Simulation summary

Crystal, Space group, Method, Remark, Result
I-42m Cu2CdGeTe4(110) on I-42d SiO2(100), -, r2SCAN+rVV10, -, shortest distance across the interface 1.86 Å
trigonal Nb2YK2CsO8 (0001), No. 156, DFT-r2SCAN, may be polar, surface formation energy 0.58 J m⁻²
Mo(110) on top of rhombohedral perovskite-type LaAlO3(11−20), -, r2SCAN+rVV10, -, interfacial distance 1.81 Å
P42/nmc ZrO2(101) on R-3 SbI3(0001), -, r2SCAN+rVV10 with HSE06 band edges, -, hole barrier from the film into the substrate -1.73 eV; electron barrier from the substrate into the film 1.78 eV